Computed values

Substitutional S on the P site at the P core of a Lomer dislocation in GaP (gallium monophosphide) (F$\bar{4}$3m) (Burgers vector 1/2⟨110⟩, line along ⟨110⟩, glide plane (001), core structure: 5/7 ring, one defect per 15.4 Å of line) was studied in r²SCAN (remark: the crystal between the cell's cores is strongly sheared), where its nearest-neighbor distance of S in bulk, q = +1 equals 2.45 Å and its q_Löwdin(S), bulk, defect charge +1 equals -0.10 e.